rutile TiO2 with 1 In for Ti and 1 Sb for Ti in 16 formula units, lowest arrangement found, stress-free, space group P1 by r2SCAN+rVV10 (remark: not checked against measurements; the rutile cell can't hold a distortion that may lower it) → effective co-ordination number of antimony 6, greatest distance of any Sb atom from its ideal site 0.06 Å, average bond length at the In sites 2.106 Å, shortest In bond length 2.098 Å, effective co-ordination number of indium 6, greatest distance of any In atom from its ideal site 0.03 Å